Calculated properties

PET-OMat-S (machine-learned potential) predicts that AgMnO2 (C2/m) (-1% biaxial strain in the (100) plane) (remark: not the ground state) has a strain energy of 1.639 meV per atom and an average in-plane stress (tensile positive) of -1.857 GPa.
rVV10 predicts that BiSbSeTe2 (P2/m) (under uniaxial strain of +1.5% in the [010] direction, other dimensions fixed) has a strain energy of 1.652 meV per atom and a uniaxial stress (+ tensile, − compressive) of 1.053 GPa.
r2SCAN gives chalcopyrite beryllium silicon nitride (under biaxial strain of +0.75% in the (100) plane) a strain energy of 1.159 meV per atom and an average in-plane stress (tensile positive) of 3.233 GPa.
PET-OMat-S (machine-learned potential) predicts that gamma''-NbNi3 (I4/mmm) (under uniaxial strain of +1% in the [110] direction, other dimensions fixed) has a strain energy of 1.273 meV per atom and a uniaxial stress (+ tensile, − compressive) of 3.256 GPa.
MACE-MPA-0 (machine-learned potential) predicts that AgCNS (Pnnm) (under biaxial strain of +0.75% in the (001) plane) has a strain energy of 0.231 meV per atom and an average in-plane stress (tensile positive) of 0.225 GPa.
HSE06+D3(BJ) gives Hf3Te2 (I4/mmm) (+1.5% biaxial strain in (001), no Poisson relaxation) (remark: doubtful) a strain energy of 9.028 meV per atom.
PBEsol gives Sc2InAlN4 (R-3m) (under biaxial strain of +0.75% in the (0001) plane) a strain energy of 1.721 meV per atom and an average in-plane stress (tensile positive) of 3.581 GPa.
SCAN predicts that MgScNO (P4/mmm) (+2.4% uniaxial strain along [001], other dimensions held) has a strain energy of 6.187 meV per atom and a uniaxial stress (+ tensile, − compressive) of 7.912 GPa.